Computed values

[r2SCAN] AlAs [F-43m], in shear on (110) along [001], other stresses relaxed: relative volume change at 21% shear strain = 0.3 %, relative volume change at 24.5% shear strain = 0.7 %, relative volume change at 28% shear strain = 1.0 %, relative volume change at 28.9% shear strain = 0.7 %, relative volume change at 29.8% shear strain = 0.3 %